Calculated properties

Within RPBE on r²SCAN+rVV10 geometries, a short-circuited V(001)/PbZr0.5Ti0.5O3(001)/V(001) capacitor with a tetragonal P4mm film (16 cation planes thick, ending in (Zr,Ti)O2 below and PbO above, ordered alloy, bcc V strained to fit the film, single domain) (remark: not checked against measurements; the electrode is strained by up to 5.3%; an interface reacted; an energy is sensitive to spin) is found to have an excess energy of the P↑ state over the P↓ state of 0.07 J/m².
an MFM capacitor at V = 0 (film: Pca21 ZrO2 (001), both electrodes: W (110)) (8 cation planes thick, bcc W strained to fit the film, abrupt single-domain model, polarization counted from cubic fluorite, with 1/2 O removed and 1/2 F added for each outermost cation at its top interface) was studied in PBEsol with a finer k-mesh on r²SCAN+rVV10 geometries (remark: not checked against measurements), where its excess energy of the P↑ state over the P↓ state equals -0.08 J/m².
a Pca2_1 Hf0.5Zr0.5O2(001) ferroelectric capacitor with Si-terminated CoSi2(001) electrodes under short-circuit boundary conditions (8 cation planes thick, ordered alloy, fluorite-type CoSi2 strained to fit the film, abrupt single-domain model, polarization counted from cubic fluorite, with 1/2 O added and 1/2 H added for each outermost cation at its top interface) was studied in RPBE on r²SCAN+rVV10 geometries (remark: not checked against measurements; the electrode is strained by up to 5.1%; an electrode reconstructed), where its excess energy of the P↑ state over the P↓ state equals 0.33 J/m².
Within r²SCAN+rVV10, FE PbZr0.5Ti0.5O3 (tetragonal, P4mm, (001) orientation) contacted on both sides by TiN(001) electrodes shorted together (16 cation planes thick, ending in (Zr,Ti)O2 below and PbO above, ordered alloy, rock-salt TiN strained to fit the film, abrupt single-domain model) (remark: not checked against measurements; the electrode is strained by up to 5.5%) is found to have an excess energy of the P↑ state over the P↓ state of 0.64 J/m².
Within PBEsol with a finer k-mesh on r²SCAN+rVV10 geometries, a short-circuited RuAl(110)/Hf0.5Zr0.5O2(001)/RuAl(110) capacitor with a ferroelectric Pca2_1 film (8 cation planes thick, ordered alloy, CsCl-type RuAl strained to fit the film, abrupt single-domain model, polarization counted from cubic fluorite, with 1/2 H added for each outermost cation at its top interface) (remark: not checked against measurements) is found to have an excess energy of the P↑ state over the P↓ state of 0.03 J/m².
Within RPBE on r²SCAN+rVV10 geometries, an MFM capacitor at V = 0 (film: Pca21 Hf0.5Zr0.5O2 (111), both electrodes: Ru (0001)) (6 cation planes thick, ordered alloy, hcp Ru strained to fit the film, abrupt single-domain model, polarization counted from cubic fluorite, with Mo in place of all the outermost cations and 1 O added for each outermost cation at its top interface) (remark: not checked against measurements) is found to have an excess energy of the P↑ state over the P↓ state of -0.22 J/m².
a wurtzite Al0.67Sc0.33N(0001) thin-film capacitor with its top and bottom Pt(111) electrodes shorted together (8 cation planes thick, ordered alloy with zigzag chains of the rarer cation, fcc Pt strained to fit the film, single domain, with In in place of all the outermost cations at its top interface) was studied in r²SCAN+rVV10 (remark: not checked against measurements; an interface reacted), where its excess energy of the P↑ state over the P↓ state equals -1.69 J/m² and its voltage on the top electrode that equalizes the depths of the two ferroelectric wells, to first order equals 0.77 V.
Within PBEsol with a finer k-mesh on r²SCAN+rVV10 geometries, a shorted metal-ferroelectric-metal structure of Pca2_1 Hf0.5Zr0.5O2(001) with Ti-terminated TiN(111) as top and bottom electrodes (8 cation planes thick, ordered alloy, rock-salt TiN strained to fit the film, single domain, polarization counted from cubic fluorite, with Al in place of all the outermost cations and 1/2 O removed for each outermost cation at its top interface) (remark: not checked against measurements; an interface reacted) is found to have an excess energy of the P↑ state over the P↓ state of -0.47 J/m².
a shorted capacitor of tetragonal (P4mm) PbZr0.5Ti0.5O3 (001) between Cr(001) electrodes (16 cation planes thick, ending in (Zr,Ti)O2 below and PbO above, ordered alloy, bcc Cr strained to fit the film, abrupt single-domain model) was studied in LDA on r²SCAN+rVV10 geometries (remark: not checked against measurements; an energy is sensitive to spin), where its excess energy of the P↑ state over the P↓ state equals 0.45 J/m².
Within PBEsol on r²SCAN+rVV10 geometries, an MFM capacitor at V = 0 (film: Pca21 Hf0.5Zr0.5O2 (001), both electrodes: W (110)) (8 cation planes thick, ordered alloy, bcc W strained to fit the film, abrupt single-domain model, polarization counted from cubic fluorite, with Mo in place of all the outermost cations and 1 O added for each outermost cation at its top interface) (remark: not checked against measurements; an energy is sensitive to spin) is found to have an excess energy of the P↑ state over the P↓ state of -1.08 J/m².